DFT results

r2SCAN-D4//PBE0-D3(BJ) gives the gas-phase reaction PH2(NMe2) → PH3 + MeN=CH2 (remark: not checked against measurements) a reaction enthalpy at 298 K of 78.2 kJ/mol.

transition-state theory on r2SCAN+rVV10 gives the reaction O-H* + Hf(NMe2)4 → O-Hf(NMe2)3* + HNMe2 (Hf(NMe2)4 = tetrakis(dimethylamido)hafnium) at a full inhibitor layer of (dimethylamino)trimethylsilane (bound by SiMe3(NMe2) + H* → SiC3H9* + C2H7N; 3.4 per nm²), less one molecule per cell, on amorphous InGaZnO4 with 6.9 OH per nm² (1.16 nm² cell, gas at 10 Pa) (remark: not checked against measurements; one patch of a glass that a learned potential made; the slab has a lower form; with estimated vibrations) an Arrhenius activation energy of the surface reaction starting from the adsorbed state at 250 °C of 0.94 eV, a log10(A / s⁻¹) for the reaction from the adsorbed state at 250 °C of 8.6, a log10 of the forward rate constant from the adsorbed state (s⁻¹) at 250 °C of -0.4, a log10 of the backward rate constant (s⁻¹) at 250 °C of 6.5 and a base-10 logarithm of the reactive sticking coefficient, 250 °C of -12.9.

r2SCAN+rVV10 predicts that the reaction O-H* + MoO2Cl2 → O-MoO2Cl* + HCl at a full inhibitor layer of acetylacetone (enol) (bound by Hacac + OH* → C5H7O2* + H2O; 3.3 per nm²) on amorphous HfO<sub>2</sub> with 6.7×10¹⁴ OH/cm² (simulation cell cross-section 1.19 nm²) (remark: not checked against measurements; one patch of a glass that a learned potential made) has an energy change of reaction from isolated reactants to adsorbed products of -0.27 eV and an overall reaction energy, separated reactants to separated products of 0.10 eV.

r2SCAN+rVV10//rev-vdW-DF2 gives Mo–N bond scission of MoN* to Mo* + N* over Mo(110) (remark: the same calculation in rev-vdW-DF2 missed its lab check) an energy barrier for the surface reaction from the adsorbed initial state of 0.50 eV.

optB88-vdW//r2SCAN+rVV10 gives the reaction N-H* + AsH3 → N-AsH2* + H2 on amorphous Si2N2O with 1.7 NH2, 3.4 OH and 3.4 NH per nm² (1.18 nm² cell) (remark: not checked against measurements; its edge-sharing tetrahedra may be unusually reactive; one patch of a glass that a learned potential made; the slab has a lower form) an energy change of reaction from isolated reactants to adsorbed products of 0.28 eV, an overall reaction energy, separated reactants to separated products of 0.30 eV and a gaseous product desorption energy of 0.02 eV.

PBE0-D3(BJ)//ωB97X-D3(BJ) predicts that the protolytic elimination of HBr from TiBr<sub>4</sub> + N<sub>2</sub>H<sub>4</sub> to form Ti(NH<sub>2</sub>NH)Br<sub>3</sub> in the gas phase (remark: the same calculation in ωB97M-V missed its lab check on activation energies; one step's saddle wasn't found in DFT) has an enthalpy of the singlet transition state for step 2 of 2 relative to the separated reactants at 298 K of -23.9 kJ/mol.

CCSD(T)//ωB97X-D3(BJ) predicts that the dissociative attachment process e + FeF<sub>2</sub>(CO) → F + FeF(CO)⁻ in the gas phase (remark: not checked against measurements) has a 0 K thermochemical threshold energy of 3.49 eV.

RPBE//rev-vdW-DF2 gives CHC on O-precovered Ir(211) (5.5 O/nm²) (cell cross-section 1.09 nm^2) (remark: the same calculation in rev-vdW-DF2 missed its lab check on clean surfaces) a ΔE<sub>form</sub> (ref. CH<sub>4</sub>(g) and H<sub>2</sub>(g)) of 2.56 eV and a shift in adsorption energy vs. the clean surface (positive if weaker) of 0.31 eV.

HSE06 ΔSCF on r2SCAN geometries predicts that a Ga atom (neighbours O at 1.79, 1.87, 1.87, 2.03 and 2.22 Å; nearest metal Ga at 3.11 Å) in non-crystalline Ga-Zn oxide of metal composition Ga:Zn = 5:1 (non-defective cell, melt-quench realization 1) (remark: not checked against measurements; a learned potential made the glass) has a gallium 2p core-level binding energy minus its mean value in the film without defects of -0.42 eV.

DFT-r2SCAN predicts that a Ga atom (bonded to 4 O; to 5 O without the defect; 2.15 Å from the defect) at an O vacancy (charge +2; the missing O was bonded to 1 In, 2 Ga and 1 Zn; nearest metals Zn at 2.0 Å, In at 2.1 Å, Ga at 2.2 Å, Ga at 2.3 Å and In at 3.7 Å) in amorphous In-Ga-Zn oxide (In:Ga:Zn = 3:1:2) (remark: such values missed their lab check; a learned potential made the glass; includes a lasting rearrangement of the glass) has a ⁷¹Ga quadrupolar coupling constant C_Q of -12.7 MHz and an asymmetry parameter of the nuclear quadrupole interaction of 0.69.

r2SCAN with HSE06 band edges predicts that arsenic at an interstitial site in Dy<sub>2</sub>O<sub>3</sub> (dysprosium sesquioxide) in Ia-3 (remark: a lower state may be missing; the host's gap may be too narrow; 4f levels left out) has a (+/-) CTL above the VBM of 3.49 eV, a (+/-) CTL below the CBM of 1.96 eV, a (-/3-) CTL above the VBM of 3.99 eV and a (-/3-) CTL below the CBM of 1.47 eV.

r2SCAN+rVV10 gives antipolar Pbca-ZrO<sub>2</sub> with 3.12% of the host cations replaced by calcium and 1.56% of the oxygen sites left vacant to compensate (epitaxially strained to the (111) plane of the polar phase at +2% biaxial strain, in its own lowest-energy orientation, single Zr<sub>31</sub>CaO<sub>63</sub> SQS) (remark: not checked against measurements) a minimum pseudocubic lattice parameter of 5.094 Å, an intermediate axis length of the pseudocubic unit cell of 5.140 Å and a longest edge of the pseudocubic cell of 5.314 Å.

transition-state theory on HSE06-D3(BJ)//r2SCAN+rVV10 (no better than guessing on published processes) predicts that the initial uptake of tetrakis(dimethylamido)hafnium after the inhibitor butanethiol (100 Pa; a layer with a one-molecule gap in each cell wherever it stays) on amorphous WO3 with 4.1 OH per nm² (a model of tungsten's native oxide) versus amorphous HfO2 with 6.7 OH per nm² (precursor at 10 Pa) (remark: r2SCAN+rVV10 missed its lab check on sticking probabilities; first steps on ideal surfaces, not a film's selectivity; one patch of a glass that a learned potential made; this approach missed its lab check on selectivity; uptake on HfO2 is rough; uptake on oxidised W is rough) has a lg of the uptake rate on surface-oxidised W relative to that on HfO<sub>2</sub>, at 150 °C of 0.0 and a lg of the uptake rate on surface-oxidised W relative to that on HfO<sub>2</sub>, at 250 °C of 0.2.

RPBE on r2SCAN geometries predicts that Ir_i in amorphous MoN (largest interstitial voids as initial sites, relaxed, arithmetic mean over sites) (remark: not checked against measurements; a learned potential made the glass) has a solution energy relative to bulk Ir of 1.31 eV.

ωB97X-D3(BJ) predicts that gaseous NFCl (name: chlorofluoronitrogen) has a Hirshfeld charge of the nitrogen atom of -0.01 e, a Hirshfeld charge of the fluorine atom of -0.04 e, a Hirshfeld charge of the chlorine atom of 0.05 e, a spin population (Hirshfeld) of the nitrogen atom of 0.73, a spin population (Hirshfeld) of the fluorine atom of 0.12 and a spin population (Hirshfeld) of the chlorine atom of 0.15.

LAK on r2SCAN geometries predicts that F-43m InAs with [Si_As] = 1.1×10²¹ cm⁻³ (6.25% of As sites) (ordered neutral dopants, r2SCAN+rVV10 lattice parameters of the pristine host, spin-orbit coupling neglected) (remark: not checked against measurements) has a zone-folding-corrected Fermi velocity ratio v<sub>F</sub>(doped)/v<sub>F</sub>(undoped band) of 1.03, a spectral weight of the unfolded band at the Fermi surface of 79 %, a silicon admixture in the band at the Fermi energy of 8.9 % and a fraction of the band on the replaced host atom prior to doping, at the Fermi surface of 4.5 %.

CCSD(T)//PBE0-D3(BJ) gives the gas-phase reaction In(nPr)Cl2 → InCl2 + nPr (remark: not checked against measurements) a reaction enthalpy for bond cleavage at 298 K of 254.8 kJ/mol.

transition-state theory on optB88-vdW//r2SCAN+rVV10 predicts that the reaction C4H10N* + H2O → BuNH2 + OH* at a full inhibitor layer of butylamine (bound by BuNH2 → C4H10N* + ½ H2; 2.5 per nm²) on bare (0001) face of ruthenium (1.57 nm² slab cell, gas phase at 10 Pa) (remark: r2SCAN+rVV10 missed its lab check on layers' densities and losses; a higher saddle may lie on the way) has an Arrhenius activation energy of the surface reaction starting from the adsorbed state at 250 °C of 0.83 eV, a log10 of the forward rate constant from the adsorbed state (s⁻¹) at 250 °C of 3.3, a log10 of the backward rate constant (s⁻¹) at 250 °C of 1.1 and a base-10 logarithm of the reactive sticking coefficient, 250 °C of -6.3.

transition-state theory on r2SCAN+rVV10 gives the reaction Si-O + H2O → Si-OH + H-O of one molecule with one Si-O bond in amorphous SiO2 of low density (at one 1.63 Å bond picked as typical, with the attacked Si bonded to 4 O, and the leaving O to 2 Si at an angle of 136° to the bond) (remark: not checked against measurements; the glass is a bond-switching model; may be several orders of magnitude too high; no tunnelling or back reaction) a log10 of the rate constant in s⁻¹ from the pre-reaction complex at 25 °C of -10.2 and a lg r at 25 °C (reaction frequency r per bond in s⁻¹, gas uptake equilibrated at 1 bar) of -17.2.

LAK with a full core hole on r2SCAN geometries gives an O atom (neighbours Zn at 2.07 Å (which has 4 O), In at 2.14 Å (6 O), In at 2.18 Å (6 O), In at 2.18 Å (6 O)) in non-crystalline In-Zn oxide of metal composition In:Zn = 1:3 (quenched structure 4, no defects, broadening of 1 eV, energy axis shifted so the ZnO peak matches experiment) (remark: not checked against measurements; a learned potential made the glass) an O K-edge XANES peak height (absolute cross section, peak 1 of 4) of 1.20 Mb, an absolute height of the 2nd of 4 peaks in the oxygen K-edge absorption spectrum of 0.77 Mb, an O K-edge XANES intensity at the top of peak 3 of 4 (as a cross section) of 0.63 Mb and a σ<sub>peak</sub> (O K-edge, peak 4 of 4) of 0.38 Mb.

transition-state theory on ωB97M-V//PBE0-D3(BJ) predicts that the gas-phase reaction V(OiPr)4 + NH3 → V(NH2)(OiPr)3 + iPrOH (remark: not checked against measurements; the barrier from the reactants' complex may be much higher) has a log10 of the rate per molecule in s⁻¹ at a co-reactant partial pressure of 100 Pa and 200 °C of -5.9, a log10 of the rate per molecule in s⁻¹ at a co-reactant partial pressure of 100 Pa and 300 °C of -4.6 and a log10 of the rate per molecule in s⁻¹ at a co-reactant partial pressure of 100 Pa and 400 °C of -3.6.

rev-vdW-DF2 predicts that an ordered monolayer of the phosphonic acid C8H19O3P (R-PO(OH)2 → RPO3H* + H*, R = octyl, H* on a surface anion) on bare wurtzite ZnO(10-10) (2-molecule cell, 3.98 molecules/nm²) (remark: not checked against measurements; a proton has passed between the heads, so the equation gives their average form) has a reaction energy per molecule relative to the uncoated surface and gas-phase molecules (negative = favorable) of -3.46 eV and an areal reaction energy ΔE/A (uncoated surface and gas as reference, ΔE < 0 favorable) of -13.8 eV/nm².

DFT-r2SCAN predicts that Al in solid solution in Ta<sub>2</sub>N (tantalum heminitride) in P-31m (chemical potentials bounded by the elemental phases or spontaneous vacancy formation, competing compounds not considered) (remark: not checked against measurements) has a Q<sub>int</sub> (equilibrium, Ta-rich, from the most stable site) of 6.60 eV and a Q<sub>int</sub> (equilibrium, N-rich, from the most stable site) of 8.14 eV.

ωB97M-V//ωB97X-D3(BJ) gives the gas-phase abstraction Ru(PhEt)(chd) + CH3 → Ru(cyclo[C(CHCH3)CHCHCHCHCH])(chd) + CH4 (PhEt: ethylbenzene, chd: 1,3-cyclohexadiene) (remark: this method missed its lab check on activation energies) an activation enthalpy at 298 K relative to the separated reactants on the doublet surface of 39.8 kJ/mol.

ωB97M-V without VV10//ωB97X-D3(BJ) gives gaseous Ir(hfac)(CO)2 (name: dicarbonyl(hexafluoroacetylacetonato)iridium) a dipole moment of 0.44 D.

r2SCAN+rVV10 predicts that CF<sub>2</sub> on TiN(111) capped by 1 ML O in the N lattice sites of the next layer (non-dissociative adsorption, θ = 1.08 nm⁻²) (remark: an idealized termination) has a Q<sub>Bader</sub>(adsorbate), net of 0.22 e and a work function change upon adsorption of 0.11 eV.

HISS + one-dimensional multiphonon theory with HSE06 coupling predicts that cobalt at an interstitial site in α-aluminum(III) oxide (M<sub>tot</sub> = 2 μ_B at q = +1, M<sub>tot</sub> = 1 μ_B at q = 0) (remark: one charge is never the lowest (negative U); a lower electronic state was found; other routes probably dominate; such values missed their lab check badly, and real capture can be far faster) has an electron trapping cross-section at 300 K, direct multiphonon mechanism, trap charge +1 before capture of 4.3e-21 cm².

a collision-limit estimate on CCSD(T)//PBE0-D3(BJ) predicts that the gas-phase reaction La(vinyl)3 → La(vinyl)2 + vinyl (remark: not checked against measurements; the program warned about an electronic state) has an upper bound on log10(k∞/s⁻¹) at 200 °C of -17.5, an upper bound on log10(k∞/s⁻¹) at 300 °C of -11.2 and an upper bound on log10(k∞/s⁻¹) at 400 °C of -6.7.

DFT-r2SCAN gives hydrogen at an interstitial site in RuTi in Pm-3m (ground-state configuration, H adjacent to 2 Ru and 2 Ti, H<sub>2</sub> gas as the H reservoir) (remark: not checked against measurements) a solution energy without ZPE correction of 0.50 eV and a ZPE-corrected solution energy of 0.60 eV.

RPBE on r2SCAN+rVV10 geometries predicts that a short-circuited metal-insulator-metal stack (metal: Pt(111), insulator: wurtzite Al<sub>0.67</sub>Sc<sub>0.33</sub>N(0001)) (8 cation planes thick, ordered alloy with zigzag chains of the rarer cation, fcc Pt strained to fit the film, abrupt single-domain model, with 1/3 H added for each outermost cation at its top interface, polarized away from the top interface) (remark: the same calculation in HSE06 missed its lab check) has a Schottky barrier for electrons Φ<sub>Bn</sub> (P away from the contact) of 1.79 eV, an electron barrier height for polarization directed toward the interface of 1.95 eV, a hole barrier height for polarization directed away from the interface of 1.22 eV and a p-type Schottky barrier with polarisation pointing towards the interface of 1.06 eV.

HSE06 (partly with r2SCAN force constants) + T-matrix and Boltzmann transport gives an indium dopant on a gallium site in zinc blende gallium(III) antimonide in F-43m (neutral, defect concentration 1 × 10²⁰ cm⁻³) (remark: the same calculation in r2SCAN missed its lab check) a lattice thermal conductivity κ<sub>L</sub> at 200 K of 43.2 W m⁻¹ K⁻¹, a lattice thermal conductivity κ<sub>L</sub> at 400 K of 22.6 W m⁻¹ K⁻¹ and a lattice thermal conductivity κ<sub>L</sub> at 600 K of 15.0 W m⁻¹ K⁻¹.

rev-vdW-DF2//r2SCAN+rVV10 predicts that Si(OEt)4 adsorbed on β-Si3N4(0001) with 6.0 F and 6.0 NH per nm² (coverage 0.67 per nm², intact) (remark: not checked against measurements) has a ΔE<sub>ads</sub> (negative means binding) of -0.71 eV.